## WGeSi (I4mm)
LDA results
density of states within about 0.2 eV of the Fermi energy: 0.162 states/eV per atom
mean magnitude of the group velocity on the Fermi surface: 4.793 10⁵ m/s

## Zr$_2$CS MAX phase, biaxial ε$_∥$ = -1.2%, (11$\bar{2}$0) plane
LDA results
density of states within about 0.2 eV of the Fermi energy: 0.200 states/eV per atom

## WTiO$_4$ (Cmmm, #65), at a pressure of 2 GPa
PBEsol results
density of states within about 0.2 eV of the Fermi energy: 0.578 states/eV per atom

## NiTe2 (P63/mmc)
PBE results
density of states within about 0.2 eV of the Fermi energy: 0.511 states/eV per atom

## VTi3Si2Ge2 (Pm), -2.4% biaxial strain in the (010) plane
r²SCAN results
density of states within about 0.2 eV of the Fermi energy: 0.478 states/eV per atom
energy relative to the unstrained structure: 15.05 meV per atom
average in-plane normal stress (+ tensile, − compressive): -6.920 GPa

## Co2NBr (P-4m2), on the lattice of Co2NCl
r²SCAN results
remark: doubtful
density of states within about 0.2 eV of the Fermi energy: 0.229 states/eV per atom

## Sn$_2$PbSi$_5$ (Cmm2, #35)
revPBE results
density of states within about 0.2 eV of the Fermi energy: 0.068 states/eV per atom

## Cu$_3$PAs (Pmm2, #25)
WC results
density of states within about 0.2 eV of the Fermi energy: 0.482 states/eV per atom

## PdFe$_2$ (Fmmm, #69), keeping the MnFe$_2$ lattice
AM05 results
density of states within about 0.2 eV of the Fermi energy: 0.998 states/eV per atom
mean magnitude of the group velocity on the Fermi surface: 3.966 10⁵ m/s
spin polarisation of the electronic states near the Fermi level: 9.50 %
maximum site-projected spin moment: 2.249 μB

## KTi2CP (P4mm)
r²SCAN results
remark: doubtful
density of states within about 0.2 eV of the Fermi energy: 0.174 states/eV per atom

## Pb2HgSn2Te5 (P4mm), at 4 GPa
LDA results
density of states within about 0.2 eV of the Fermi energy: 0.322 states/eV per atom

## TaSi$_4$C$_3$Ge$_2$ (R3m, #160)
optB88-vdW results
density of states within about 0.2 eV of the Fermi energy: 0.322 states/eV per atom

## tetragonal TaRu
PBEsol results
density of states within about 0.2 eV of the Fermi energy: 0.985 states/eV per atom
mean magnitude of the group velocity on the Fermi surface: 4.977 10⁵ m/s

## MoTaS$_4$ (P$\bar{6}$m2, #187), keeping the MoReS$_4$ lattice
rev-vdW-DF2 results
density of states within about 0.2 eV of the Fermi energy: 0.392 states/eV per atom

## NbTaSi$_2$ (Pmm2, #25), [001] axis strained uniaxially by -2%
SCAN results
density of states within about 0.2 eV of the Fermi energy: 0.358 states/eV per atom
mean magnitude of the group velocity on the Fermi surface: 7.386 10⁵ m/s

## Sr$_2$TiMnO$_6$ (P4/mmm, #123), +2.4% strain along the [110] axis, no transverse cell relaxation
PBEsol results
remark: not the ground state; doubtful
density of states within about 0.2 eV of the Fermi energy: 0.122 states/eV per atom
spin polarisation of the electronic states near the Fermi level: 93.54 %

## IrCu (Pm$\bar{3}$m, #221)
RPBE results
remark: doubtful
density of states within about 0.2 eV of the Fermi energy: 1.434 states/eV per atom
maximum site-projected spin moment: 0.549 μB

## Al$_3$AsS$_3$ (R3m, #160)
rSCAN results
density of states within about 0.2 eV of the Fermi energy: 0.415 states/eV per atom

## HfZr$_3$N$_4$ (R$\bar{3}$m, #166), [0001] axis strained uniaxially by -2.25%
r²SCAN results
density of states within about 0.2 eV of the Fermi energy: 0.290 states/eV per atom

## ThSi (P6$_3$/mmc, #194), [0001] axis strained uniaxially by -1.5%
PBEsol results
density of states within about 0.2 eV of the Fermi energy: 0.439 states/eV per atom
mean magnitude of the group velocity on the Fermi surface: 2.847 10⁵ m/s
energy relative to the unstrained structure: 4.221 meV per atom
tension-positive uniaxial stress: -2.748 GPa

## NiAs-type MoN (P6$_3$/mmc, #194), [1$\bar{1}$00] axis strained uniaxially by -2%
PBEsol results
density of states within about 0.2 eV of the Fermi energy: 0.458 states/eV per atom
mean magnitude of the group velocity on the Fermi surface: 7.101 10⁵ m/s

## TaSbSe$_5$ (I4mm, #107)
TPSS results
density of states within about 0.2 eV of the Fermi energy: 0.430 states/eV per atom

## HgBa$_2$CdO$_4$ (P4/mmm, #123)
PBE results
density of states within about 0.2 eV of the Fermi energy: 0.153 states/eV per atom

## Sr₂TiMoO₆ (I4/m), uniaxial [100] strain of -1.5%
PBE results
density of states within about 0.2 eV of the Fermi energy: 0.337 states/eV per atom
spin polarisation of the electronic states near the Fermi level: 9.82 %
energy relative to the unstrained structure: 2.107 meV per atom
tension-positive uniaxial stress: -3.378 GPa

## antiperovskite Mn$_3$GaC
r²SCAN results
density of states within about 0.2 eV of the Fermi energy: 0.724 states/eV per atom
spin polarisation of the electronic states near the Fermi level: -1.39 %
maximum site-projected spin moment: 2.798 μB
experiment: ordered moment = 1.8 μB (cubic perovskite type, for Mn, 4.2 K, antiferromagnetic state, neutron diffraction)

## Au$_2$P (Fd$\bar{3}$m, #227)
PBE results
density of states within about 0.2 eV of the Fermi energy: 0.283 states/eV per atom

## RuNi (P4/mmm, #123)
WC results
density of states within about 0.2 eV of the Fermi energy: 1.419 states/eV per atom
mean magnitude of the group velocity on the Fermi surface: 3.566 10⁵ m/s

## 211 MAX phase Zr$_2$AlC, at a pressure of 3 GPa
r²SCAN results
density of states within about 0.2 eV of the Fermi energy: 0.305 states/eV per atom

## MgCuPCl (Pmm2, #25), [100] axis strained uniaxially by -0.75%
LAK results
density of states within about 0.2 eV of the Fermi energy: 0.211 states/eV per atom
mean magnitude of the group velocity on the Fermi surface: 4.990 10⁵ m/s

## NbMoS4 (P-6m2), +1.5% uniaxial strain along [11-20]
GFN1-xTB (tight binding) results
density of states within about 0.2 eV of the Fermi energy: 0.751 states/eV per atom
energy relative to the unstrained structure: 1.437 meV per atom
tension-positive uniaxial stress: 1.669 GPa

## ZrTiSi$_2$ (Pmmm, #47), at a pressure of 4 GPa
PBE results
remark: doubtful: the k-mesh, or the interpolation on it, may be too coarse
density of states within about 0.2 eV of the Fermi energy: 0.492 states/eV per atom
mean magnitude of the group velocity on the Fermi surface: 4.926 10⁵ m/s

## AuAg (P63/mmc)
LAK results
density of states within about 0.2 eV of the Fermi energy: 0.266 states/eV per atom
mean magnitude of the group velocity on the Fermi surface: 9.221 10⁵ m/s